Calculated properties

## gaseous PClBr2, name: dibromochlorophosphine
ωB97M-V//ωB97X-D3(BJ) results
P(3p) character of the attached electron's orbital at the anion's equilibrium geometry: 64 %
Br(4p) character of the attached electron's orbital at the anion's equilibrium geometry: 24 %
Cl(3p) character of the attached electron's orbital at the anion's equilibrium geometry: 9 %
rms radius of the added electron's orbital at the anion equilibrium geometry: 2.0 Å

## gaseous PH2I, name: iodophosphine
ωB97M-V//ωB97X-D3(BJ) results
P(3p) character of the attached electron's orbital at the anion's equilibrium geometry: 60 %
I(5p) character of the attached electron's orbital at the anion's equilibrium geometry: 36 %
rms radius of the added electron's orbital at the anion equilibrium geometry: 2.4 Å

## gaseous Ni(CO)3(PF3), name: tricarbonyl(trifluorophosphine)nickel
ωB97M-V//ωB97X-D3(BJ) results
P(3p) character of the attached electron's orbital at the anion's equilibrium geometry: 55 %
F(2p) character of the attached electron's orbital at the anion's equilibrium geometry: 18 %
C(2p) character of the attached electron's orbital at the anion's equilibrium geometry: 8 %
O(2p) character of the attached electron's orbital at the anion's equilibrium geometry: 5 %
contribution from outside the free atoms' occupied shells to the extra electron's orbital in the optimised anion: 6 %
rms radius of the added electron's orbital at the anion equilibrium geometry: 2.0 Å

## gaseous PH2, name: phosphorus dihydride
ωB97M-V//ωB97X-D3(BJ) results
P(3p) character of the attached electron's orbital at the anion's equilibrium geometry: 98 %
rms radius of the added electron's orbital at the anion equilibrium geometry: 1.7 Å

## gaseous PF2, name: phosphorus difluoride
ωB97M-V//ωB97X-D3(BJ) results
P(3p) character of the attached electron's orbital at the anion's equilibrium geometry: 86 %
F(2p) character of the attached electron's orbital at the anion's equilibrium geometry: 11 %
rms radius of the added electron's orbital at the anion equilibrium geometry: 1.7 Å

## gaseous PFCl2, name: dichlorofluorophosphine
ωB97M-V//ωB97X-D3(BJ) results
P(3p) character of the attached electron's orbital at the anion's equilibrium geometry: 73 %
Cl(3p) character of the attached electron's orbital at the anion's equilibrium geometry: 18 %
F(2p) character of the attached electron's orbital at the anion's equilibrium geometry: 6 %
rms radius of the added electron's orbital at the anion equilibrium geometry: 1.7 Å

## gaseous PH(SiH3), name: hydrido(silyl)phosphorus
ωB97M-V//ωB97X-D3(BJ) results
P(3p) character of the attached electron's orbital at the anion's equilibrium geometry: 89 %
H(1s) character of the attached electron's orbital at the anion's equilibrium geometry: 7 %
rms radius of the added electron's orbital at the anion equilibrium geometry: 1.8 Å